Simulation summary

compound; system; method; net Bader charge on the La atom [e]; combined Bader charge of the ligands [e]; outward displacement Δz of the lanthanum atom [Å]; minimum La-surface bond length [Å]; number of remaining La–surface bonds
LaF3(0001); top La atom (originally bonded to 9 F) carrying 1 NMe2 (the surface has 1 F fewer), 1.33 nm² cell; r2SCAN+rVV10; 2.34; -0.65; 0.02; 2.40; 8